compound; space group; functional; ρ × λ (directional average) [10⁻¹⁶ Ω m²]; ρ0λ within the basal plane [10⁻¹⁶ Ω m²]; c-axis resistivity scaling figure of merit (ρ0λ) [10⁻¹⁶ Ω m²]; ν_VRH; polycrystalline longitudinal sound velocity [km/s]; transverse sound velocity vt of the polycrystalline aggregate [km/s]
VWN2; P-6m2; r2SCAN meta-GGA; 7.883; 8.346; 7.097; 0.234; 7.701; 4.541